Calculated properties

Sm<sub>2</sub>O<sub>3</sub> [C2/m, monoclinic], on the r2SCAN structure / CAM-B3LYP (remark: 4f levels left out) / calculated band gap: 8.47 eV [expt.: Sm2O3 (B-form, C2/m): optical gap = 5.04 eV (film, 298 K, UV absorption edge)]
Pb4(BO3)2(SO4) [P21/c] / vdW-DF3-opt2 / calculated band gap: 2.94 eV [expt.: band gap = 4.03 eV (monoclinic)]